Calculated properties

| crystal | space group | case | functional | remark | result |
|---|---|---|---|---|---|
| TlAuS2 | P4/mbm, no. 127 | (100)-oriented surface, 11.1 Å thin film | HSE | - | IP 5.6 eV |
| Hf3S5Te | P31m, no. 157 | isolated sheet, layer count 2 | HSE12 | - | IP 6.5 eV |
| AlZrSc | I4mm, no. 107 | - | r²SCAN+SOC | doubtful: it includes the strain energy of another functional's geometry | formation energy from the elements -0.3 eV/atom |
| AgSrP | P6_3/mmc, no. 194 | arsenic dopant on a phosphorus site, site fraction 1/8 | DFT-LDA | - | calculated HOMO-LUMO energy gap ΔEHL 0.072 eV |
| La2Y2AlGa3 | P-4m2 | - | GGA-PBEsol | - | volume per atom 24 A^3/atom |
| In7GaP2As6 | Pmm2 | neutral Ga-on-As antisite (site 2 of 4), 32-atom cell, from the pure elements | r²SCAN+rVV10 | doubtful: it includes the strain energy of another functional's geometry | formation energy E_f 2.1 eV |
| SnTiSr2O6 | Fm-3m, no. 225 | - | GGA-PBEsol | - | highest Γ-point phonon frequency of the simulation cell 825.6 cm^-1 |
| K2CuNiF6 | I4/mmm | Sr substituting for K, 1 in 6 | GGA-PBEsol | - | length of lattice vector a 5.704 Å; length of lattice vector c 7.968 Å; average bond length at the dopant site (12 nearest neighbors) 2.735 Å; volumetric strain based on volume per atom 1.992 % |
| Zn7SSe6 | Imm2, no. 44 | neutral vacancy on the zinc sublattice (site 3 of 4), 28 atoms per supercell, pure elements as reference | GGA-PBEsol | - | formation energy E_f 3.2 eV |
| Pd4Sr2As3 | I-4m2, no. 119 | - | SCAN+rVV10 | doubtful | electronic density of states near the Fermi level (within about 0.2 eV) 0.474 states/eV per atom |
| BiCdSb | P3m1, no. 156 | (11-20)-oriented surface, 10.6 Å thin film | HSE | doubtful | electronic density of states near the Fermi level (within about 0.2 eV) 0.314 states/eV per atom |
| chalcopyrite copper gallium telluride | - | indium dopant on a copper site, site fraction 1/8 | r²SCAN | doubtful | substitution energy 1.6 eV |
| MgNi2In | P63/mmc | (10-10) surface, 3.7 Å film | r²SCAN | - | surface energy γ 1.7 J m⁻² |
| Sn2RbCsO3 | R-3m, no. 166 | neutral vacancy on the rubidium sublattice, 28 atoms per supercell, pure elements as reference | DFT-LDA | doubtful: it includes the strain energy of another functional's geometry | formation energy E_f 2.8 eV |
| BaTa2O6 | P-31m | (11-20) surface, 10.7 Å film | BEEF-vdW | doubtful: it includes the strain energy of another functional's geometry | surface energy γ 0.8 J m⁻² |
| Ti2Hf3C5 | Immm, no. 71 | - | MACE-MPA-0 (machine-learned potential) | - | formation energy from the elements -0.9 eV/atom |